Calculated properties

crystal, space group, system, theory, remark, net spin magnetic moment per cell [μB], maximum local spin moment [μB]
monoclinic NaBaBO3, No. 12, "neutral Ba vacancy defect, calculated in a cell of 48 atoms", r²SCAN+D3(BJ)-ATM, -, 2, 0.153
orthorhombic MgSO4, No. 31, "substitutional Li impurity at the Mg site, 1 out of 4", r²SCAN+D3(BJ), -, 1, 0.127
monoclinic In7AlAs5Sb3, No. 6, "neutral In antisite on the As site (site 3 of 5), calculated in a cell of 32 atoms", r²SCAN+D3(BJ)-ATM, doubtful, 0.233, 0.032
cubic BaSrSi, No. 216, "neutral Sr vacancy defect, calculated in a cell of 24 atoms", HSE06, -, 2, 0.113